Calculated properties

dielectric-dependent r2SCAN hybrid on r2SCAN geometries run on Si in Fd-3m, interstitial K at the 30° Shockley partial, Burgers vector 1/6⟨112⟩, line along ⟨110⟩, glide plane (111), core structure: glide set, with its core atoms paired along the line, one defect per 15.4 Å of line (remark: the same calculation in r2SCAN missed its lab check) finished: binding energy to the dislocation (positive if they attract, charge +1) = 3.86 eV